crystal  space group  system  theory  remark  γ$_{surf}$ [J m⁻²]
ZrCoSi  Pnma  (100) surface, 9.6 Å film  vdW-DF-cx  doubtful: it includes the strain energy of another functional's geometry  2.8
Mg2Y3In  P-3m1  (10-10) surface, 9.1 Å film  PET-MAD-S 1.6 (machine-learned potential)  -  1.1
MgNbRuAl (110) surface  F$\bar{4}$3m  slab thickness = 4.4 Å  HISS  doubtful: it includes the strain energy of another functional's geometry  1.9
BeHgS$_{2}$ (11$\bar{2}$0) surface  R3m  slab thickness = 3.7 Å  DFT (r2SCAN)  -  0.1
SrZnCl$_{4}$ (001) surface  I4$_{1}$/a  slab thickness = 10.7 Å  PET-OMAD-S (machine-learned potential)  -  0.2
Sr$_{4}$ZnIn$_{3}$ (110) surface  P4/mmm  slab thickness = 8.3 Å  DFT (r2SCAN)  -  0.6
ordered Hg$_{0.6}$Zn$_{0.4}$Te (100) surface  Imm2  slab thickness = 8.9 Å  MS-B86bl  doubtful: it includes the strain energy of another functional's geometry  0.1
Mg3TiRh4  R-3m  (10-10) surface, 5.0 Å film  DFT (r2SCAN)  -  2.1
Pd6NiIn5  Immm  (001) surface, 6.5 Å film  DFT (LDA)  doubtful: it includes the strain energy of another functional's geometry  1.1
Zr$_{2}$N$_{2}$O (010) surface  C2/m  slab thickness = 6.4 Å  hybrid DFT (HSE06)  -  1.3
CoFe (110) surface  Pm$\bar{3}$m  slab thickness = 9.9 Å  TM  doubtful: it includes the strain energy of another functional's geometry  3.0
WCo$_{2}$Ni (100) surface  I$\bar{4}$m2  slab thickness = 3.5 Å  SevenNet-0 (machine-learned potential)  -  2.7
CaPtAs (11$\bar{2}$0) surface  P$\bar{6}$m2  slab thickness = 6.3 Å  DFT (r2SCAN)  -  1.2
Mg$_{2}$Pd (101) surface  I4/mcm  slab thickness = 10.5 Å  r²SCAN+SOC  doubtful: it includes the strain energy of another functional's geometry  1.1
ScHfIrPd (110) surface  F$\bar{4}$3m  slab thickness = 4.6 Å  PET-OMat-S (machine-learned potential)  -  1.3
Ni$_{3}$AgSn$_{2}$Sb (010) surface  Cm  slab thickness = 6.2 Å  DFT (LDA)  doubtful: it includes the strain energy of another functional's geometry  1.2